Simulation summary

When dissolved Ga in CuAl2 [I4/mcm] (rich limits set by the pure elements or spontaneous vacancies, ignoring other compounds) is calculated with PBEsol on r²SCAN geometries (remark: the same calculation in r2SCAN missed its lab check; this route is in doubt), the Cu-rich equilibrium activation enthalpy of diffusion via V_Al, with its most stable site as the zero of energy is 1.80 eV and the activation energy for Al-vacancy-mediated diffusion at equilibrium under Al-rich conditions, referenced to the most stable site is 2.06 eV.